Computed values

formula, space group, case, functional, result
BiP3O9, "P2_1/c, no. 14", calculated at 600 K, r²SCAN, 90% quantile of the κL-weighted phonon frequency distribution 744 cm-1
BaSrMgWO6, "F-43m, no. 216", calculated at 300 K, r²SCAN, 50% quantile of the κL-weighted phonon frequency distribution 125 cm-1; 90% quantile of the κL-weighted phonon frequency distribution 372 cm-1
AgP2O6, "Cmcm, no. 63", calculated at 600 K, r²SCAN, 50% quantile of the κL-weighted phonon frequency distribution 126 cm-1; 90% quantile of the κL-weighted phonon frequency distribution 541 cm-1
alpha-cristobalite SiO2, -, calculated at 300 K, r²SCAN, 50% quantile of the κL-weighted phonon frequency distribution 90 cm-1; 90% quantile of the κL-weighted phonon frequency distribution 388 cm-1